At the r2SCAN level, a neutral Ga vacancy in Pd3Ga7 (Im-3m) (site 12d at 0.25 0 0.5, Ga-rich) shows a formation energy E_f of 1.28 eV.

At the HSE06 level, Ge on Si's site next to P on Si's site in alpha-quartz SiO2 (P3221) shows a binding energy Eb ((Ge_Si–P_Si)^{+1} from Ge_Si^{0} + P_Si^{+1}, energy released on pairing) of 0.08 eV.

At the r2SCAN level, the (010) surface of Cu2ZnGeTeS3 (Cm) (ending in ZnGeTeS over Cu, from the bulk band edges) shows a conduction band minimum below the vacuum level of 4.95 eV.

According to r2SCAN, NiAs-type NiTe (P63/mmc) has a net magnetization of 0.00 Bohr magnetons per atom.